Calculations on cleavage of the Ni(CO)2–CO bond in gas-phase Ni(CO)3 with PBE0-D3(BJ)//ωB97X-D3(BJ) (remark: not checked against measurements) yield a bond dissociation energy at 0 K of 1.45 eV.
With r2SCAN-D4//ωB97X-D3(BJ), we obtain for gas-phase IrOI2 fragmenting into IrI2 and atomic oxygen (remark: not checked against measurements) a bond dissociation energy at 0 K of 4.76 eV.
With CCSD(T)//ωB97X-D3(BJ), we obtain for the gas-phase dissociation CNMe → CH2NC + H (parent molecule: methyl isocyanide) (remark: not checked against measurements) a bond dissociation energy at 0 K of 4.07 eV.
Calculations on the gas-phase dissociation nPrSH → CH3CH2CHSH + H (parent molecule: 1-propanethiol) with B2GP-PLYP-D3(BJ)//ωB97X-D3(BJ) (remark: not checked against measurements) yield a bond dissociation energy at 0 K of 3.89 eV.